Within r²SCAN, monoclinic Zn3Pd2Ba4 [C2/m] is found to have a Pd–Zn nearest-neighbor distance of 2.62 Å, a Ba–Pd nearest-neighbor distance of 3.13 Å and a Ba–Zn nearest-neighbor distance of 3.34 Å.

KPbPuCl6 [P42nm] was studied in r2SCAN+U, where its Pu–Cl nearest-neighbor distance equals 2.74 Å, its Pb–Cl nearest-neighbor distance equals 2.89 Å and its K–Cl nearest-neighbor distance equals 3.04 Å.

hexagonal V2Nb3Si3 [P63/mcm] was studied in r²SCAN, where its minimum V–V interatomic distance equals 2.49 Å, its V–Si nearest-neighbor distance equals 2.57 Å and its Nb–Si nearest-neighbor distance equals 2.59 Å.

Within r²SCAN, tetragonal In12AgLa3 [P4/mmm] is found to have an Ag–In nearest-neighbor distance of 3.12 Å, a minimum In–In interatomic distance of 3.12 Å and a La–In nearest-neighbor distance of 3.33 Å.

tetragonal Al3InZn4La2 [P-4m2] was studied in r²SCAN, where its Zn–Al nearest-neighbor distance equals 2.49 Å, its Zn–In nearest-neighbor distance equals 2.69 Å and its La–Al nearest-neighbor distance equals 3.32 Å.

Within r²SCAN, orthorhombic Ga3Ti2 [Fdd2] is found to have a minimum Ga–Ga interatomic distance of 2.60 Å and a Ti–Ga nearest-neighbor distance of 2.64 Å.

tetragonal AuPd6Nb [P4/mmm] was studied in r²SCAN, where its Nb–Pd nearest-neighbor distance equals 2.74 Å, its minimum Pd–Pd interatomic distance equals 2.74 Å and its Pd–Au nearest-neighbor distance equals 2.79 Å.

Within r2SCAN+rVV10, monoclinic NpSrNa2Te4 [P2/m] is found to have a Np–Te nearest-neighbor distance of 3.04 Å, a Na–Te nearest-neighbor distance of 3.16 Å and a Sr–Te nearest-neighbor distance of 3.26 Å.

Within r²SCAN, La2CoSi [Amm2] is found to have a Co–Si nearest-neighbor distance of 2.35 Å, a La–Co nearest-neighbor distance of 2.97 Å and a La–Si nearest-neighbor distance of 3.05 Å.

orthorhombic RbFrAs3 [Fmmm] was studied in r2SCAN+rVV10, where its minimum As–As interatomic distance equals 2.39 Å, its Rb–As nearest-neighbor distance equals 3.58 Å and its Fr–As nearest-neighbor distance equals 3.82 Å.

monoclinic Na8As2Se [C2/m] was studied in r2SCAN+rVV10, where its Na–Se nearest-neighbor distance equals 2.84 Å and its Na–As nearest-neighbor distance equals 2.91 Å.

Within r2SCAN+rVV10, monoclinic C9H13ClO4 [P21] is found to have a H–O nearest-neighbor distance of 0.98 Å, a C–H nearest-neighbor distance of 1.08 Å, a C–O nearest-neighbor distance of 1.22 Å, a minimum C–C interatomic distance of 1.34 Å and a C–Cl nearest-neighbor distance of 1.82 Å.

Within r²SCAN, monoclinic Pt2Ni2Ti3As4 [Pm] is found to have a Ni–As nearest-neighbor distance of 2.31 Å, a Pt–As nearest-neighbor distance of 2.42 Å and a Ti–As nearest-neighbor distance of 2.49 Å.

monoclinic PdLiCl4 [P21/c] was studied in r2SCAN+rVV10, where its Pd–Cl nearest-neighbor distance equals 2.33 Å and its Li–Cl nearest-neighbor distance equals 2.50 Å.

Within r²SCAN, trigonal Ag3MgLa2 [P-3m1] is found to have a Mg–Ag nearest-neighbor distance of 2.92 Å and a La–Ag nearest-neighbor distance of 3.13 Å.

orthorhombic Pt4Ni4V3 [Immm] was studied in r²SCAN, where its minimum Ni–Ni interatomic distance equals 2.54 Å, its Ni–Pt nearest-neighbor distance equals 2.55 Å, its V–Pt nearest-neighbor distance equals 2.57 Å and its V–Ni nearest-neighbor distance equals 2.58 Å.